DFT results

Formula, Symmetry, System, Method, Remark, Result
Li4C2N3F3, P-62m, -, PET-MAD-S 1.6 (machine-learned potential), doubtful: it includes the strain energy of another functional's geometry, formation energy from the elements -0.4 eV atom⁻¹
diarsenic tritelluride, -, sheet, PBEsol, -, electron affinity χ 3.7 eV